Relaxed structures from a DFT study of the reaction Mg (adatom) + Ga (top layer) → Mg (top layer) + Ga (adatom) (incorporation of an adatom) on clean GaP(110)

They can include metastable forms and reference structures, such as a clean host or a free molecule. Learned potentials proposed many of the starting structures, and made any amorphous part.

A slab (Ga30H12MgP30), relaxed in r2SCAN+rVV10 with the first 24 atoms held:
73
Lattice="11.5332 0 0 0 10.8736 0 0 0 22.5" pbc="T T F"
H 1.922 3.625 6
H 5.767 3.625 6
H 9.611 3.625 6
H 1.922 9.062 6
H 5.767 9.062 6
H 9.611 9.062 6
H 0 0.534 6.114
H 3.844 0.534 6.114
H 7.689 0.534 6.114
H 0 5.97 6.114
H 3.844 5.97 6.114
H 7.689 5.97 6.114
P 0 1.359 7.282
P 3.844 1.359 7.282
P 7.689 1.359 7.282
Ga 1.922 2.718 7.282
Ga 5.767 2.718 7.282
Ga 9.611 2.718 7.282
P 0 6.796 7.282
P 3.844 6.796 7.282
P 7.689 6.796 7.282
Ga 1.922 8.155 7.282
Ga 5.767 8.155 7.282
Ga 9.611 8.155 7.282
P 1.927 4.028 9.2
P 5.773 4.001 9.224
P 9.6 4.008 9.223
Ga 3.865 5.371 9.173
Ga 7.682 5.375 9.179
Ga 11.521 5.361 9.169
P 1.92 9.448 9.211
P 5.775 9.452 9.222
P 9.604 9.452 9.216
Ga 3.848 10.81 9.181
Ga 7.687 10.825 9.195
Ga 11.53 10.804 9.163
P 3.852 1.308 11.116
P 11.531 1.308 11.084
Ga 1.927 2.669 11.09
Ga 9.593 2.652 11.134
P 3.864 6.721 11.109
P 7.696 6.69 11.143
P 11.511 6.681 11.119
Ga 1.912 8.017 11.06
Ga 5.785 8.086 11.122
Ga 9.609 8.065 11.098
P 7.677 1.284 11.159
Ga 5.773 2.694 11.173
P 1.915 9.394 12.949
P 1.943 4.119 12.977
P 9.614 9.44 13.014
Ga 0.016 10.776 12.974
Ga 3.811 10.786 13.026
P 5.738 4 13.119
P 9.619 3.96 13.113
Ga 7.662 5.338 13.134
Ga 3.896 5.453 13.123
P 5.77 9.474 13.052
Ga 11.509 5.41 13.15
Ga 7.708 10.827 13.155
Ga 1.922 2.395 14.445
Ga 9.528 2.171 14.63
Ga 5.756 7.724 14.58
Ga 9.603 7.716 14.568
Ga 1.888 7.908 14.815
Mg 5.836 2.263 14.894
P 0.096 1.163 15.036
P 3.624 1.047 15.145
P 3.823 6.632 15.18
P 7.681 6.586 15.158
P 11.519 6.6 15.185
P 7.821 0.888 15.32
Ga 1.87 10.286 15.788

A slab (Ga30H12MgP30), relaxed in r2SCAN+rVV10 with the first 24 atoms held:
73
Lattice="11.5332 0 0 0 10.8736 0 0 0 22.5" pbc="T T F"
H 1.922 3.625 6
H 5.767 3.625 6
H 9.611 3.625 6
H 1.922 9.062 6
H 5.767 9.062 6
H 9.611 9.062 6
H 0 0.534 6.114
H 3.844 0.534 6.114
H 7.689 0.534 6.114
H 0 5.97 6.114
H 3.844 5.97 6.114
H 7.689 5.97 6.114
P 0 1.359 7.282
P 3.844 1.359 7.282
P 7.689 1.359 7.282
Ga 1.922 2.718 7.282
Ga 5.767 2.718 7.282
Ga 9.611 2.718 7.282
P 0 6.796 7.282
P 3.844 6.796 7.282
P 7.689 6.796 7.282
Ga 1.922 8.155 7.282
Ga 5.767 8.155 7.282
Ga 9.611 8.155 7.282
P 1.92 4.007 9.224
P 5.767 4.015 9.205
P 9.613 4.007 9.224
Ga 0 5.366 9.176
Ga 3.841 5.367 9.172
Ga 7.692 5.367 9.172
P 1.914 9.455 9.214
P 5.766 9.452 9.211
P 9.619 9.455 9.214
Ga 0 10.82 9.178
Ga 3.843 10.814 9.183
Ga 7.69 10.814 9.183
P 0 1.281 11.136
P 3.855 1.303 11.12
P 7.678 1.302 11.121
Ga 1.924 2.65 11.134
Ga 9.609 2.65 11.134
Ga 5.767 2.701 11.136
P 0 6.665 11.146
P 3.816 6.718 11.107
P 7.717 6.718 11.106
Ga 5.767 8.037 11.072
Ga 1.898 8.071 11.096
Ga 9.635 8.071 11.096
P 5.767 4.117 12.997
P 1.927 9.444 13.015
P 5.767 9.434 12.97
P 9.606 9.444 13.014
P 1.957 3.978 13.104
P 9.576 3.977 13.104
Ga 3.857 5.432 13.111
Ga 7.676 5.433 13.11
Ga 0 10.786 13.089
Ga 3.85 10.815 13.063
Ga 7.683 10.815 13.065
Ga 0 5.322 13.155
Ga 1.886 2.19 14.616
Ga 9.643 2.19 14.616
Ga 1.92 7.718 14.56
Ga 9.614 7.718 14.56
Ga 5.767 7.847 14.713
Mg 5.769 2.5 14.786
P 3.825 1.023 15.177
P 7.708 1.018 15.181
P 11.532 1.028 15.208
P 0 6.581 15.166
P 3.844 6.614 15.174
P 7.69 6.614 15.174
Ga 5.757 10.29 15.849

A slab (Ga30H12MgP30), relaxed in r2SCAN+rVV10 with the first 24 atoms held:
73
Lattice="11.5332 0 0 0 10.8736 0 0 0 22.5" pbc="T T F"
H 1.922 3.625 6
H 5.767 3.625 6
H 9.611 3.625 6
H 1.922 9.062 6
H 5.767 9.062 6
H 9.611 9.062 6
H 0 0.534 6.114
H 3.844 0.534 6.114
H 7.689 0.534 6.114
H 0 5.97 6.114
H 3.844 5.97 6.114
H 7.689 5.97 6.114
P 0 1.359 7.282
P 3.844 1.359 7.282
P 7.689 1.359 7.282
Ga 1.922 2.718 7.282
Ga 5.767 2.718 7.282
Ga 9.611 2.718 7.282
P 0 6.796 7.282
P 3.844 6.796 7.282
P 7.689 6.796 7.282
Ga 1.922 8.155 7.282
Ga 5.767 8.155 7.282
Ga 9.611 8.155 7.282
P 1.926 4.004 9.221
P 5.773 4.001 9.224
P 9.601 4.006 9.223
Ga 3.854 5.361 9.164
Ga 7.682 5.372 9.175
Ga 11.53 5.352 9.159
P 1.92 9.471 9.195
P 5.772 9.455 9.219
P 9.607 9.455 9.214
Ga 3.855 10.82 9.19
Ga 7.687 10.826 9.196
Ga 11.523 10.816 9.176
P 3.873 1.277 11.146
P 11.512 1.275 11.127
Ga 1.929 2.596 11.096
Ga 9.592 2.641 11.129
P 0.001 6.707 11.089
P 3.838 6.745 11.08
P 7.695 6.723 11.118
Ga 1.909 8.092 11.067
Ga 5.774 8.096 11.122
Ga 9.618 8.077 11.099
P 7.68 1.259 11.169
Ga 5.777 2.677 11.163
P 1.924 9.538 12.934
P 1.938 3.976 13.023
Ga 0.004 5.327 13.014
Ga 3.859 5.359 12.986
P 9.627 9.419 13.038
P 5.759 4.024 13.083
P 9.596 3.996 13.076
Ga 7.665 5.358 13.067
P 5.752 9.452 13.072
Ga 11.516 10.852 13.136
Ga 3.85 0.019 13.191
Ga 7.703 10.82 13.203
Ga 1.918 7.856 14.441
Ga 9.591 2.211 14.604
Ga 5.826 7.701 14.581
Ga 9.556 7.694 14.574
Ga 1.943 2.278 14.705
Mg 5.788 2.283 14.862
P 0.081 6.61 15.063
P 3.763 6.624 15.056
P 11.532 1.15 15.184
P 7.691 6.498 15.196
P 3.731 1.01 15.288
P 7.824 0.979 15.278
Ga 1.945 4.822 15.886
